Simulation summary

Formula & Space group & Case & Method & Remark & Result \\
\hline
(100) tetragonal Zn$_3$Cd$_2$S$_4$Se surface & No. 119 & 7.9 Å thick film & AM05 & - & ionization potential 5.7 eV \\
YSc3O6 & Pmn21 & - & hybrid DFT (HSE06) & - & calculated band gap 4.3 eV \\
orthorhombic Ni$_3$Pd$_2$Co$_3$ & No. 47 & - & DFT-PBEsol & - & volume 12 Å³/atom \\
(10$\bar{1}$1) trigonal Ag$_2$Pt surface & No. 164 & 4.6 Å thick film & DFT-PBEsol & - & work function 5.0 eV \\
Si4C & I41/amd & - & DFT-PBEsol & - & formation energy 0.2 eV/atom \\
trigonal Al$_3$InSc$_2$N$_6$ & No. 164 & Ge$_{Al}$ (site 2 of 2), on 1 of 12 sublattice sites & DFT (LDA) & - & calculated widest gap near the Fermi level 0.906 eV; calculated gap between filled and empty levels 0.000 eV \\
Ta3MoAs4P4 & Cm & Nb substituting for Ta (next to 5 As, 3 P and 3 Ta), 1 in 9 & hybrid DFT (HSE06) & - & density of states within about 0.4 eV of the Fermi level 0.218 states/eV per atom \\
cubic SnSrF$_6$ & No. 225 & - & DFT-PBEsol & - & shear modulus (Hill average) 19.08 GPa; Young's modulus (Hill average) 50.87 GPa; elastic constant C11 133.7 GPa; elastic constant C12 9.32 GPa; elastic constant C44 6.14 GPa \\
monoclinic N$_5$S$_5$Cl & No. 15 & As$_{N}$ (site 1 of 3), on 1 of 20 sublattice sites & r²SCAN+D3(BJ) & doubtful & substitution energy 0.0 eV \\
monoclinic Pt$_2$AsN$_3$ & No. 4 & - & PET-OMAD-S (machine-learned potential) & - & elastic Debye temperature 363.4 K \\
cubic perovskite MnCsCl$_3$ & - & - & hybrid DFT (HSE06) & - & calculated widest gap near the Fermi level 5.484 eV; calculated gap between filled and empty levels 5.484 eV; largest spin moment on one atom 4.555 μB \\
trigonal Nb$_2$ScBa$_3$O$_9$ & No. 164 & Ca$_{Ba}$ (site 2 of 2), on 1 of 6 sublattice sites & hybrid DFT (HSE06) & - & substitution energy 0.7 eV \\
La2Ni4AgSi3 & P-4m2 & - & DFT (r2SCAN) & - & density of states within about 0.4 eV of the Fermi level 0.658 states/eV per atom \\
Ru3CuAl6 & Amm2 & - & r²SCAN+D3(BJ)-ATM & - & calculated band gap 0.0 eV \\
tetragonal Pd$_3$RhCa$_4$ & No. 123 & neutral V$_{Rh}$, 32-atom supercell, referenced to the pure elements & DFT-PBEsol & - & formation energy 0.1 eV \\
(110) monoclinic CuAu$_2$Pd$_2$ surface & No. 12 & 3.5 Å thick film & DFT-PBEsol & - & work function 4.6 eV \\
(11$\bar{2}$0) trigonal ZnHg$_2$Te$_3$ surface & No. 156 & 9.0 Å thick film & HSE12s & - & electron affinity 3.9 eV \\
tetragonal Hg$_2$Cd$_2$SeTe$_3$ & No. 115 & Ag$_{Hg}$, on 1 of 8 sublattice sites & DFT-PBEsol & - & substitution energy 0.5 eV \\
(001) orthorhombic Ni$_5$GeAs$_2$ surface & No. 71 & 11.2 Å thick film & DFT (LDA) & doubtful: it includes the strain energy of another functional's geometry & surface energy 1.5 J/m2 \\
HfZr3Se8 & R-3m & sheet, 1 layer & HSE06+D3 & - & calculated band gap 1.2 eV \\
triclinic VTi$_4$ZrN$_6$ & No. 1 & neutral vanadium on the Ti site (site 4 of 4), 36-atom supercell, referenced to the pure elements & DFT (r2SCAN) & - & formation energy 1.4 eV \\
GdAu2Si2 & I4/mmm & (100) surface, 4.2 Å film & HSE12s & - & calculated band gap 0.0 eV \\
NiAg2Al3 & P-6m2 & neutral Ni vacancy, 24-atom cell & rSCAN & - & density of states within about 0.4 eV of the Fermi level 0.277 states/eV per atom \\
RhPtGe2 & Pmn21 & (100) surface, 9.1 Å film & rev-vdW-DF2 & doubtful: it includes the strain energy of another functional's geometry & surface energy 1.7 J/m2 \\